{"compound": "ordered Hf0.5Ti0.5O2", "space_group": "I-4m2", "system": "(100)-oriented surface, 7.8 Å thick film", "method": "HSE03", "valence band maximum below the vacuum level [eV]": 7.72}
{"compound": "Pb3Ge2Si", "space_group": "P3m1", "system": "(11-20)-oriented surface, 4.5 Å thick film", "method": "PW91", "valence band maximum below the vacuum level [eV]": 4.33}
{"compound": "PbSnTe2", "space_group": "P4/mmm", "system": "(110)-oriented surface, 12.7 Å thick film", "method": "PBEsol", "valence band maximum below the vacuum level [eV]": 4.22}
{"compound": "ordered WSe0.25S1.75", "system": "neutral sulfur-site vacancy (site 2 of 3) in a sheet, 36-atom simulation cell", "method": "r²SCAN", "remark": "doubtful", "valence band maximum below the vacuum level [eV]": 5.84}
{"compound": "InGa5P3As3", "space_group": "P31m", "system": "(10-10)-oriented surface, 6.0 Å thick film", "method": "PW91", "valence band maximum below the vacuum level [eV]": 5.53}
{"compound": "Na2SO4-V", "system": "(010)-oriented surface, 7.3 Å thick film", "method": "LDA", "valence band maximum below the vacuum level [eV]": 6.41}
{"compound": "MgCd2SeTe2", "space_group": "P3m1", "system": "(11-20) surface, 6.8 Å film", "method": "LDA", "valence band maximum below the vacuum level [eV]": 5.72}
{"compound": "β-ZrNBr", "system": "2D sheet, number of layers: 1", "method": "LDA", "valence band maximum below the vacuum level [eV]": 6.52}